Simulation summary

Crystal  Symmetry  Case  Functional  Remark  Dipolar hyperfine constant T for ⁴⁷Ti (A∥ = a_iso + 2T) [MHz]
MgO  -  B atom occupying a Mg lattice site paired with a Ti atom occupying a Mg lattice site, charge -1, spin 1, about Cs symmetry, nucleus: Ti with 6 O at 2.08 to 2.28 Å and 1 B at 2.17 Å, part of the defect and with the most spin  DD-PBE0 on HSE06 geometries  transition-metal guests' couplings missed their lab check; the orbital term is left out, and may be large  -5.82
C  Fd-3m  substitutional Ti impurity, charge +1, spin 1/2, about C1 symmetry, nucleus: Ti with 12 C at 1.81 to 2.61 Å, part of the defect and with the most spin  DD-PBE0 on HSE06 geometries  transition-metal guests' couplings missed their lab check; the orbital term is left out, and may be large  -6.48